First-principles data

triiron boride (Cmcm) | r2SCAN | reflectivity for light of wavelength 450 nm 51 % | reflectivity for light of wavelength 550 nm 55 % | reflectivity for light of wavelength 633 nm 56 % | reflectivity for light of wavelength 650 nm 57 %
SnNi2Ho6 (Immm) | r2SCAN | reflectivity for light of wavelength 450 nm 49 % | reflectivity for light of wavelength 550 nm 52 % | reflectivity for light of wavelength 633 nm 55 % | reflectivity for light of wavelength 650 nm 55 %
Sc2Rh12P7 (P-6) | r2SCAN | reflectivity for light of wavelength 450 nm 49 % | reflectivity for light of wavelength 550 nm 49 % | reflectivity for light of wavelength 633 nm 50 % | reflectivity for light of wavelength 650 nm 50 %
Au6CaSi2 (P4/mmm) | r2SCAN | reflectivity for light of wavelength 450 nm 51 % | reflectivity for light of wavelength 550 nm 57 % | reflectivity for light of wavelength 633 nm 63 % | reflectivity for light of wavelength 650 nm 64 %
CuYSrSi3 (Fmmm) | r2SCAN | reflectivity for light of wavelength 450 nm 40 % | reflectivity for light of wavelength 550 nm 45 % | reflectivity for light of wavelength 633 nm 45 % | reflectivity for light of wavelength 650 nm 45 %
TaRuZn (Cmcm) | r2SCAN | reflectivity for light of wavelength 450 nm 49 % | reflectivity for light of wavelength 550 nm 47 % | reflectivity for light of wavelength 633 nm 46 % | reflectivity for light of wavelength 650 nm 45 %
AuPd3Mg (C2/c) | r2SCAN | reflectivity for light of wavelength 450 nm 53 % | reflectivity for light of wavelength 550 nm 58 % | reflectivity for light of wavelength 633 nm 61 % | reflectivity for light of wavelength 650 nm 62 %
Re2P (Pnma) | r2SCAN | reflectivity for light of wavelength 450 nm 50 % | reflectivity for light of wavelength 550 nm 53 % | reflectivity for light of wavelength 633 nm 52 % | reflectivity for light of wavelength 650 nm 52 %
InLaGe2 (P42mc) | r2SCAN | reflectivity for light of wavelength 450 nm 60 % | reflectivity for light of wavelength 550 nm 54 % | reflectivity for light of wavelength 633 nm 56 % | reflectivity for light of wavelength 650 nm 57 %
InZr8 (I4/mmm) | r2SCAN | reflectivity for light of wavelength 450 nm 53 % | reflectivity for light of wavelength 550 nm 55 % | reflectivity for light of wavelength 633 nm 59 % | reflectivity for light of wavelength 650 nm 60 %
ScMnFe4 (F-43m) | r2SCAN | reflectivity for light of wavelength 450 nm 54 % | reflectivity for light of wavelength 550 nm 54 % | reflectivity for light of wavelength 633 nm 58 % | reflectivity for light of wavelength 650 nm 57 %
In7Au3La (R-3c) | r2SCAN | reflectivity for light of wavelength 450 nm 65 % | reflectivity for light of wavelength 550 nm 67 % | reflectivity for light of wavelength 633 nm 68 % | reflectivity for light of wavelength 650 nm 69 %
AuCu2Pd5 (Immm) | r2SCAN | reflectivity for light of wavelength 450 nm 59 % | reflectivity for light of wavelength 550 nm 64 % | reflectivity for light of wavelength 633 nm 64 % | reflectivity for light of wavelength 650 nm 65 %
Zn4PtPdLa2 (Amm2) | r2SCAN | reflectivity for light of wavelength 450 nm 54 % | reflectivity for light of wavelength 550 nm 56 % | reflectivity for light of wavelength 633 nm 56 % | reflectivity for light of wavelength 650 nm 55 %
WCr2CuO8 (Cmmm) | r²SCAN+U | reflectivity for light of wavelength 450 nm 21 % | reflectivity for light of wavelength 550 nm 18 % | reflectivity for light of wavelength 633 nm 22 % | reflectivity for light of wavelength 650 nm 22 %
GaCuV4C2 (P-6m2) | r2SCAN | reflectivity for light of wavelength 450 nm 53 % | reflectivity for light of wavelength 550 nm 50 % | reflectivity for light of wavelength 633 nm 51 % | reflectivity for light of wavelength 650 nm 53 %